formula, system, theory, enthalpy of formation [eV atom⁻¹]
BiSbSeTe2, sheet, PET-OMAD-S (machine-learned potential), -0.2